{"formula": "Ti3Pd", "sg": "Pm-3n", "case": "copper atom occupying a palladium lattice site (Cu_Pd), 1 in 8", "xc": "optPBE-vdW", "density of states within about 0.4 eV of the Fermi energy [states/eV per atom]": 1.378}
{"formula": "MoIr3", "sg": "P63/mmc", "case": "Cu substituting for Mo, 1 in 6", "xc": "BEEF-vdW", "density of states within about 0.4 eV of the Fermi energy [states/eV per atom]": 0.668}
{"formula": "Y6As5S", "sg": "C2/m", "case": "neutral yttrium monovacancy (V_Y) (site 2 of 2), 36-atom cell", "xc": "PBEsol", "density of states within about 0.4 eV of the Fermi energy [states/eV per atom]": 0.187}
{"formula": "Sr2NbO4", "sg": "I4/mmm", "case": "neutral oxygen monovacancy (V_O) (next to 1 Nb), 35-atom cell", "xc": "PBEsol", "density of states within about 0.4 eV of the Fermi energy [states/eV per atom]": 0.317}
{"formula": "cubic Pt3Al", "case": "titanium atom occupying a platinum lattice site (Ti_Pt), 4.17% Ti", "xc": "MS-PBEl", "density of states within about 0.4 eV of the Fermi energy [states/eV per atom]": 0.417}
{"formula": "RbO8", "sg": "P4/mmm", "xc": "TM", "density of states within about 0.4 eV of the Fermi energy [states/eV per atom]": 0.398}
{"formula": "ScCoCuSn", "sg": "F-43m", "case": "neutral cobalt antisite on the scandium site (Co_Sc), 32-atom cell", "xc": "HISS", "density of states within about 0.4 eV of the Fermi energy [states/eV per atom]": 0.263, "electron spin polarization in an energy window around EF [%]": -17.16, "net spin magnetisation per cell [μ_B]": 16.5, "largest local magnetic moment (spin contribution) [μ_B]": 2.017}
{"formula": "Hf2Zr2Al3", "sg": "P6/mmm", "case": "Nb substituting for Zr, 1 in 12", "xc": "MS-B86bl", "density of states within about 0.4 eV of the Fermi energy [states/eV per atom]": 0.569}
{"formula": "CaLaInSn", "sg": "F-43m", "case": "neutral calcium antisite on the tin site (Ca_Sn), 32-atom cell", "xc": "vdW-DF3-opt1", "density of states within about 0.4 eV of the Fermi energy [states/eV per atom]": 0.720}
{"formula": "Zn3PbS4", "sg": "Pm-3m", "xc": "WC", "density of states within about 0.4 eV of the Fermi energy [states/eV per atom]": 0.161}
{"formula": "Ti4Co7Ge6", "sg": "Im-3m", "case": "indium atom occupying a germanium lattice site (In_Ge), 1 in 12", "xc": "PBEsol", "density of states within about 0.4 eV of the Fermi energy [states/eV per atom]": 0.737}
{"formula": "Ag3GaTe4", "sg": "I-42m", "case": "phosphorus atom occupying a tellurium lattice site (P_Te), 1 in 16", "xc": "PBEsol", "density of states within about 0.4 eV of the Fermi energy [states/eV per atom]": 0.559}